Computed values

rev-vdW-DF2 predicts that Ru(C6H6)(chd) adsorbed on Al-terminated RuAl(100) (chd: 1,3-cyclohexadiene) has a max. Ru-C bond length (adsorbate) of 2.26 Å and a d_max(C-C) within the adsorbate of 1.54 Å.
rev-vdW-DF2 predicts that Ru(CH3NC(CH2)NCH3)(Me-amd)(CO)2 adsorbed on Ru(10-11) (Me-amd: N,N'-dimethylacetamidinate) has a max. Ru-C bond length (adsorbate) of 1.96 Å and a max. C-O bond length (adsorbate) of 1.25 Å.